With transition-state theory on rev-vdW-DF2//r2SCAN+rVV10 (no better than guessing on published processes), we obtain for the initial uptake of bis(ethylbenzene)molybdenum after the inhibitor acetylacetone (enol) (100 Pa; a layer with a one-molecule gap in each cell wherever it stays) on bare Mo(110) surface relative to amorphous SiO₂ with 4.1 OH nm⁻² (precursor pressure of 10 Pa) (remark: this method missed its lab check on sticking probabilities; first steps on ideal surfaces, not a film's selectivity; one patch of a glass that a learned potential made; the limits are for a further step that takes 1 s or no time; the slab has a lower form; this approach missed its lab check on selectivity; uptake on Mo(110) may be too high; uptake on SiO2 is rough) a lower limit of log10 of the uptake rate on Mo(110) over that on SiO2 (150 °C) of 1.5, a lower limit of log10 of the uptake rate on Mo(110) over that on SiO2 (250 °C) of 1.1, a lower limit of log10 of the uptake rate on Mo(110) over that on SiO2 (350 °C) of 0.9, a upper limit of log10 of the uptake rate on Mo(110) over that on SiO2 (150 °C) of 3.8, a upper limit of log10 of the uptake rate on Mo(110) over that on SiO2 (250 °C) of 5.6 and a upper limit of log10 of the uptake rate on Mo(110) over that on SiO2 (350 °C) of 6.9.